Computed values

Q: What does MACE-MPA-0 (machine-learned potential) give for Ca substituting for Sc (site 2 of 2) in ScAl3N4 [Cm] (1 in 4)?
A: The substitutional energy is 3.09 eV.

Q: What does PBE give for N_O (site 1 of 4) in PbSrGeO4 [P2_12_12_1, #19] (1 of 16 replaced)?
A: The substitutional energy is 4.74 eV.

Task: estimate the PBE result for Al_Ga in GaInScN3 [P3m1, #156] (1 of 4 replaced) (remark: doubtful: it includes the strain energy of another functional's geometry).
Answer: substitutional energy -2.02 eV

Task: estimate the PBEsol result for Zn_In in CuPt-ordered AlInP2 (1 of 7 replaced) (remark: doubtful: it includes the strain energy of another functional's geometry).
Answer: substitutional energy 0.52 eV